Calculated properties

zinc titanium oxide ZnTiO₃ (space group Cmc2₁, No. 36) by PBEsol (remark: doubtful) → reciprocal of the direction-averaged inverse hole effective mass 1.745 m0
NbMoSSe₃ (space group P3m1, No. 156) by r²SCAN+D3(BJ) → lattice parameter a 3.344 angstrom, c lattice constant 12.75 angstrom, D_calc 6.159 g/cm3, average distance from each atom to its closest neighbor 2.522 angstrom
SnGeSe4 (space group P-42c) by r²SCAN → volume per atom 29.5 A^3/atom
NbCu₃ intermetallic (space group P4/mmm, No. 123) by PBEsol → D_calc 9.114 g/cm3, average distance from each atom to its closest neighbor 2.534 angstrom, lattice parameter a 2.644 angstrom, c lattice constant 7.389 angstrom, avg. NN distance at the Nb site (12 neighbors) 2.726 angstrom
SrAg₅ intermetallic (space group F-43m, No. 216) by r²SCAN → D_calc 8.319 g/cm3, average distance from each atom to its closest neighbor 2.957 angstrom, lattice parameter a 7.940 angstrom, avg. NN distance at the Sr site (16 neighbors) 3.330 angstrom [experimental value: SrAg5 (hexagonal, P6/mmm): density = 8.16 g/cm³]
Zr2Al (space group I4/mmm) by BEEF-vdW → basal-plane ρλ 9.262 10⁻¹⁶ Ω m², (ρλ)_c 18.86 10⁻¹⁶ Ω m²
Li2N3Br (space group P4/mbm) by optB88-vdW → calculated energy gap 3.26 eV
barium ruthenium indium oxide Ba₂RuInO₆ (space group Fm-3m, No. 225), +1% (111) biaxial strain by r²SCAN+D3(BJ)-ATM (remark: not the ground state) → largest atomic spin magnetic moment 1.762 μ_B, strain energy per atom 2.506 meV/atom, mean in-plane stress (negative in compression) 2.879 GPa
Pt2Au3 (space group R-3m), -2% biaxial strain in the (0001) plane by r²SCAN → lattice parameter a 2.784 angstrom, c lattice constant 36.30 angstrom, D_calc 20.06 g/cm3, average distance from each atom to its closest neighbor 2.784 angstrom, min. Au–1NN distance 2.784 angstrom, maximum first-shell Au–neighbour separation r_max 2.962 angstrom
Mg4ZnS5 (space group I4/m) by EV93 → m_e* 0.42 m0
tungsten niobium carbide WNbC₂ (space group P31m, No. 157) by r²SCAN → room-temperature resistivity 52.5 μΩ cm
tantalum sulfide TaS (space group R-3m, No. 166) by PBEsol (remark: without LO-TO splitting) → highest optical phonon frequency at Γ 188 cm^-1
PtTiCuAl (space group P42/mmc) by PBEsol → heat of formation -0.55 eV/atom
BaSrSeSO₈ (space group P3m1, No. 156), +1% (10-10) biaxial strain by HSE06 → calculated energy gap 6.17 eV
calcium rhodium aluminum silicide CaRhAl₄Si₂ (space group P4/mmm, No. 123), cell parameters taken from SrRhAl₄Si₂ by HSE06 → DOS within ~0.2 eV of E_F 0.174 states/eV per atom
Be8SeO7 (space group P3m1) by LDA (remark: doubtful: it includes the strain energy of another functional's geometry) → BeO–BeSe mixing energy (P63mc endmembers as reference) 225.1 meV/atom